We ran WC on a sheet of ordered BiTa0.5Nb0.5Se4 and found that its E_vac − EF is 5.62 eV.

When a (001) slab of cubic strontium disilicide (8.1 Å slab) is calculated with HSE06 hybrid DFT (remark: doubtful), the E_vac − EF is 3.52 eV.

We ran DFT (PBE) on a neutral Cd vacancy in a sheet of CdNiTiTe4 (28-atom cell) (remark: doubtful) and found that its E_vac − EF is 4.62 eV.

We ran DFT (PBEsol) on a (100) slab of orthorhombic ordered Hf0.5Ti0.5B (Pmn21) (4.7 Å slab) and found that its E_vac − EF is 3.73 eV.

As measured, SiCo (P213) has a work function of 4.87 eV (polycrystal). We ran r2SCAN meta-GGA on a (110) slab of CsCl-type SiCo (Pm-3m) (5.9 Å slab) (remark: doubtful) and found that its E_vac − EF is 4.91 eV.

When a (11-20) slab of trigonal TaNbC (P3m1) (4.7 Å slab) is calculated with DFT (PBEsol), the E_vac − EF is 3.58 eV.

When a (010) slab of monoclinic W6C5 (C2/m) (13.7 Å slab) is calculated with DFT (PBE), the E_vac − EF is 4.63 eV.

When a (100) slab of monoclinic ordered TiGe0.5Si1.5 (C2) (8.4 Å slab) is calculated with DFT (PBEsol), the E_vac − EF is 4.27 eV.